Simulation summary

With DFT (PBEsol), we obtain for tetragonal Sr₂FeAsO₆ (No. 87) (spin-unpolarized) a lattice constant a of 5.344 Å, a lattice constant c of 7.683 Å, a density of 6.085 g/cm³ and a mean distance to the nearest neighbour of 2.014 Å.

Calculations on trigonal W₃S₂Se₂Te₂ (No. 156) with TASK yield a hole mass (harmonic mean over directions) of 1.099 m_e.

Calculations on monoclinic ZrO2 (P21/c) with DFT (PBEsol) yield a mean electron mass of 1.41 electron masses.

With HSE06 hybrid DFT, we obtain for Cu2Au3Sb (Cmmm) a bulk modulus of 115 GPa.

With PBE0, we obtain for monoclinic ZrPt₂Se₆ (No. 12) a computed smallest direct gap of 1.792 eV.

Calculations on HfZrTaNbSn2 (Aem2) with r2SCAN meta-GGA yield a density of 10.28 g/cm³, a mean distance to the nearest neighbour of 2.894 Å, a lattice constant a of 5.738 Å, a lattice constant b of 5.733 Å and a lattice constant c of 15.34 Å.

Calculations on tetragonal Al₄SnSb₂Se (No. 121) (in the Ga₄SnSb₂Se lattice) with r2SCAN meta-GGA yield an elastic constant C13 of 41.80 GPa, an elastic constant C33 of 84.53 GPa, an elastic constant C44 of 39.05 GPa, a Poisson's ratio (Hill average) of 0.269, a longitudinal speed of sound in a polycrystal of 4.882 km/s and a transverse speed of sound in a polycrystal of 2.743 km/s.

Calculations on Cs2NaRhF6 (Fm-3m) with optB88-vdW yield a computed band gap of 1.9 eV.

Calculations on tetragonal Sr₃Ge₂O₇ (No. 139) (uniaxial [110] strain of +3%) with HSE06 hybrid DFT yield a computed smallest direct gap of 3.638 eV.

Calculations on La2ScTe (Cmme) with PET-MAD-S 1.6 (machine-learned potential) yield an energy of formation of -0.5 eV per atom.

With MACE-MPA-0+D3(BJ) (machine-learned potential), we obtain for trigonal Lu₂CCl₂ (No. 164) (in the Sc₂CCl₂ lattice) an elastic constant C44 of 22.57 GPa and a Poisson's ratio (Hill average) of 0.298.

Calculations on rhombohedral FeZnPb₂O₆ (No. 146) with r2SCAN meta-GGA yield a computed band gap of 0.0 eV.